orthorhombic ZnAlGa2Sc12 [Imm2] by GAM (remark: doubtful: it includes the strain energy of another functional's geometry) -> mixing energy relative to Sc6GaAl and Sc6GaZn in the P-6m2 structure -0.504 meV per atom